Computed values

r2SCAN+rVV10 run on Au₂GeHgTe₄ (space group I222) finished: net magnetic moment = 0.00 μB per atom
r2SCAN linear response run on BaFe₂Se₄ (barium iron selenide) (space group I4/m), transition: Néel finished: Curie-Weiss temperature by linear response = -2184 K, magnon bandwidth by linear response = 235 meV, magnon speed by linear response = 103.5 km/s
r²SCAN run on CaCr₂S₄ (calcium chromium sulfide) (space group Fd3̄m) finished: net magnetic moment = 0.86 μB per atom
r2SCAN linear response, Monte Carlo run on Ag₂NiO₂Se₂Sr₂ (space group I4/mmm) finished: Néel temperature by linear response = 150 K
r2SCAN+rVV10 run on NaLuTe2 (space group R-3m) finished: net magnetic moment = 0.00 μB per atom
r²SCAN run on Ti₃Mn₂Si₃ (titanium manganese silicide) (space group Cmcm) finished: density = 4.87 g/cm³, energy above competing phases = 86 meV/atom, cohesive energy = 4.93 eV/atom, states at Fermi level = 0.69 per eV per atom
r²SCAN run on intermetallic MnAl₂ (space group I4/mmm), without spin polarization finished: volume = 12.9 Å³ per atom
GGA-PBE run on half-Heusler BiPdTb (remark: 4f moments left out) finished: net magnetic moment = 0.00 μB per atom